Computed values

tetragonal CaSrF₄ in P4/mmm, tetragonal, -1% isotropic strain within the (001) plane by r²SCAN => mean atomic volume 15 Å³ per atom
tetragonal Zn₂Ni₄IrCoC₂ in I4/mmm, tetragonal by PBEsol => E_form -0.1 eV atom⁻¹
thortveitite-type indium germanate, -3.6% isotropic strain within the (100) plane by MACE-MPA-0 (machine-learned potential) => elastic strain energy 19.60 meV/atom, mean biaxial stress (tension positive) -6.557 GPa
triclinic C₁₄H₆Mn₂O₆ in P1̄, triclinic, at p = 1.5 GPa by HSE06+D3 => computed minimum vertical band gap 3.941 eV
triclinic C₅₂H₃₂N₆ in P1̄, triclinic, at p = 1.5 GPa by DD-RSH-CAM => computed minimum vertical band gap 3.509 eV
CdMnSn in P4/nmm by r²SCAN (remark: not the ground state) => magnetic moment per atom 0.0 μB/atom
monoclinic Ge₂MnSe₄ in C2/m, monoclinic, ↑↑↓ by optB86b-vdW => magnetic moment per atom 0.1 μB/atom
monoclinic Au₄PtCr₃ in P2/m, monoclinic, uniaxial strain ∥ [100]: -1.2% by PBEsol => mean atomic volume 15 Å³ per atom
monoclinic HgPb₂S₂Br₂ in C2/m, monoclinic by rev-vdW-DF2 (remark: doubtful) => harmonic mean of the directional hole effective masses 1.132 mₑ
orthorhombic TiCu₂Se₂Te in Imm2, orthorhombic by PBEsol (remark: doubtful: the gap is so narrow that the bands may be inverted) => electron band mass 2.04 mₑ
HfZr3P4 in P-6m2 by r²SCAN => ρ_calc 6.465 g/cm³, nearest-neighbor distance averaged over all atoms 2.609 Å, unit-cell parameter a 3.697 Å, c-axis lattice parameter 25.01 Å
tetragonal Al₅As₄P in I4̄, tetragonal by GFN1-xTB (tight binding) => Hill-averaged shear modulus G_H 30.12 GPa, Hill Young's modulus E_H 78.73 GPa, elastic stiffness constant C11 101.1 GPa, elastic stiffness constant C12 47.42 GPa, elastic stiffness constant C13 55.35 GPa, elastic stiffness constant C33 93.60 GPa
tetragonal WNbLiO₆ in P4̄2₁m, tetragonal by MS2 => photon energy at which the absorption coefficient reaches 10 μm⁻¹ 3.426 eV, R at 589 nm 19.61 %, optical constant n at 589 nm 2.589, k (589 nm) 0.000, optical constant n at 193 nm 1.309, k (193 nm) 1.122
In3GaAl3N7 in R3m by PET-OMAD-S+D3(BJ) (machine-learned potential) => E_form -0.7 eV atom⁻¹
PdPtGe in P63mc, -2.4% biaxial strain in the (0001) plane by PBEsol => mean atomic volume 16 Å³ per atom
tetragonal SrLi₂AsP in I4mm, tetragonal by HSE06 (remark: doubtful: it includes the strain energy of another functional's geometry) => E_form -0.9 eV atom⁻¹